Computed values

Formula  Symmetry  Case  experiment  Theory  Remark  net magnetization [Bohr magnetons per atom]
FeCoPt2  Cmmm  sheared by +4.5% between the [001] and [010] axes  -  GGA-PBEsol  -  1.39
VZrSe4  -  sheet  -  GGA-PBEsol  -  0.19
FePtNi2  C2/m  -  -  GGA-PBEsol  -  1.12
Co2PtPd  Pmmm  -  -  LDA  -  1.07
MnPdTi2O6  R3  fixed MnNiTi2O6 cell  -  GGA-PBEsol  -  0.30
RhCo2Ag  P3m1  -  -  GGA-PBE  -  0.98
Ba2VNbO6  P4/mmm  uniaxial [001] strain of +1.5%  -  GGA-PBE  -  0.17
MgCoO2  R3m  -  -  GGA-PBE  not the ground state  0.73
NaCaCo2F7  Imma  -  -  r²SCAN  -  0.00
Co2Ni2SiGe  P3m1  -  -  GGA-PBEsol  -  0.04
VCrSe2  C2/m  (001) in-plane biaxial strain of +2%  -  GGA-PBEsol  -  0.00
L10 FePd  -  ↑↓↑↓ spin stacking of (001) planes  FePd (disordered fcc, Fm-3m): saturation moment per atom 1.5 μB (298 K, atomically disordered)  GGA-PBE  -  0.00
Ba2CeMoS6  P4/mmm  -  -  LAK  doubtful  0.20
Bi2RuFeO6  C2/m  at 4.5 GPa  -  HSE03  -  0.60
CrPtSe4  P-3m1  -  -  LDA  -  0.40
RuPd2Co3Si3  Amm2  -  -  LDA  -  0.07